* wurtzite AlN, complex formed by a substitutional Ca impurity at the Al site and a substitutional Ca impurity at the Al site, charge +1, spin 3/2, about C1 symmetry, nucleus: Al with 4 N at 1.85 to 1.90 Å, 3.54 Å from the atom with the most spin: DFT-HSE06 (remark: the ground state is unsure; the isotropic part lacks core polarization) principal ²⁷Al hyperfine value (smallest in size) -9.36 MHz, principal ²⁷Al hyperfine value (middle in size) -10.0 MHz, principal ²⁷Al hyperfine value (largest in size) -10.3 MHz
* sapphire (Al2O3), complex formed by a substitutional N impurity at the O site and a substitutional Si impurity at the Al site, charge -1, spin 1/2, about C1 symmetry, nucleus: Al with 6 O at 1.84 to 1.97 Å, 3.34 Å from the atom with the most spin: DFT-HSE06 (remark: this charge is never the stable one; the isotropic part lacks core polarization) principal ²⁷Al hyperfine value (smallest in size) 20.6 MHz, principal ²⁷Al hyperfine value (middle in size) 20.7 MHz, principal ²⁷Al hyperfine value (largest in size) 24.5 MHz